Computed values

Formula  Space group  Theory  ρ [g cm⁻³]  Energy relative to the most stable decomposition products [meV per atom]  Atomization energy per atom [eV atom⁻¹]  Total DOS at the Fermi energy [per eV per atom]
Pd4SrTe2  P42/mnm  r2SCAN  8.89  47  3.95  0.49
Sn3Zr5O  P63/mcm  r2SCAN+rVV10  7.81  4  5.99  0.54